| Formula | Space group | Case | Theory | Remark | Substitution energy E_sub [eV] |
|---|---|---|---|---|---|
| rhombohedral Cu₄Ca₃ | R-3 | gold substituting for copper (site 1 of 3), 1/16 substitution | DFT-HSE06 | doubtful: it includes the strain energy of another functional's geometry | -1.38 |
| stannite CZTSe | - | zirconium substituting for copper, 1/10 substitution | r2SCAN+D3(BJ)-ATM | - | -0.25 |
| α-PbO2-type germanium dioxide | Pbcn | sodium substituting for germanium, 1/16 substitution | PET-OMat-S (machine-learned potential) | - | 6.10 |
| orthorhombic strontium carbonate (SrCO₃) | Imm2 | silicon substituting for carbon, 1/8 substitution | DFT-PBEsol | - | -1.33 |